{"compound": "β-Si3N4", "system": "C-C pair (C_{Si}–C_{Si}), in its lowest form at each charge", "method": "r2SCAN", "remark": "the pair may not be bound; not checked against measurements", "relaxation volume (charge 0) [Å³]": -9.9, "slope of the formation energy with tensile biaxial strain in the (001) plane (charge 0) [meV/%]": 184, "slope of the formation energy with tensile strain under uniaxial stress along [100] (charge 0, minimum over orientations) [meV/%]": 9, "slope of the formation energy with tensile strain under uniaxial stress along [100] (charge 0, maximum over orientations) [meV/%]": 123}
{"compound": "zinc-blende GaP", "space_group": "F-43m", "system": "Mg on Ga's site next to O on P's site, in its lowest form at each charge", "method": "r2SCAN", "remark": "not checked against measurements", "relaxation volume (charge -1, Fermi level at the valence band top) [Å³]": -7.6, "relaxation volume (charge -1, Fermi level at the conduction band bottom) [Å³]": -4.5, "slope of the formation energy with tensile biaxial strain in the (001) plane (charge -1, Fermi level at the valence band top, minimum over orientations) [meV/%]": 24, "slope of the formation energy with tensile biaxial strain in the (001) plane (charge -1, Fermi level at the valence band top, maximum over orientations) [meV/%]": 95, "slope of the formation energy with tensile strain under uniaxial stress along [110] (charge -1, Fermi level at the valence band top, minimum over orientations) [meV/%]": -25, "slope of the formation energy with tensile strain under uniaxial stress along [110] (charge -1, Fermi level at the valence band top, maximum over orientations) [meV/%]": 73}
{"compound": "theta-Al2O3", "system": "Ni at an interstitial site, in the lowest form on its migration path", "method": "r2SCAN", "remark": "a rival form or path lies close; not checked against measurements", "relaxation volume (charge +2, Fermi level at the valence band top) [Å³]": 12.2, "relaxation volume (charge +2, Fermi level at the conduction band bottom) [Å³]": 26.6}
{"compound": "hafnon (HfSiO4)", "system": "Ti-F pair (Ti_{Hf}–F_{O}), in its lowest form at each charge", "method": "r2SCAN", "remark": "not checked against measurements", "relaxation volume (charge -1, Fermi level at the valence band top) [Å³]": 5.4, "relaxation volume (charge -1, Fermi level at the conduction band bottom) [Å³]": 1.5}
{"compound": "MoN", "space_group": "Pnma, orthorhombic", "system": "V_N–P complex, P next to 6 Mo and 6 N", "method": "r2SCAN", "remark": "rough, from a coarse k-mesh", "relaxation volume [Å³]": 9.8}
{"compound": "cubic Y2O3", "space_group": "Ia-3, cubic", "system": "Si-Hf pair (Si_{Y}–Hf_{Y}), in its lowest form at each charge", "method": "HSE06", "remark": "not checked against measurements", "relaxation volume (charge -1, Fermi level at the valence band top) [Å³]": -0.7, "relaxation volume (charge -1, Fermi level at the conduction band bottom) [Å³]": -5.4}
{"compound": "zinc-blende AlAs", "space_group": "F-43m, cubic", "system": "Ti on the Al site, in its lowest form at each charge", "method": "r2SCAN", "remark": "not checked against measurements", "relaxation volume (charge -1, Fermi level at the valence band top) [Å³]": 8.3, "relaxation volume (charge -1, Fermi level at the conduction band bottom) [Å³]": 11.4, "slope of the formation energy with tensile biaxial strain in the (001) plane (charge -1, Fermi level at the valence band top) [meV/%]": -41, "slope of the formation energy with tensile strain under uniaxial stress along [110] (charge -1, Fermi level at the valence band top) [meV/%]": -20}
{"compound": "ZrSiO4", "space_group": "I4_1/amd, tetragonal", "system": "H-La pair (H_{i}–La_{Zr}), in its lowest form at each charge", "method": "DD-r2SCAN", "remark": "not checked against measurements", "relaxation volume (charge +2, Fermi level at the valence band top) [Å³]": 19.9, "relaxation volume (charge +2, Fermi level at the conduction band bottom) [Å³]": 28.5}